Calculations on a-SiO<sub>2</sub> with surface OH (rearranged structure) after OH → F exchange at 2.8 sites/nm² (1.45 nm² cell) with r2SCAN+rVV10 (remark: from a provisional projection; one patch of a glass that a learned potential made) yield an average ICOHP of the F-Si bonds for added F coordinated to 1 Si of -9.08 eV and an average F–Si ICOBI of added F atoms coordinated to 1 Si of 0.68.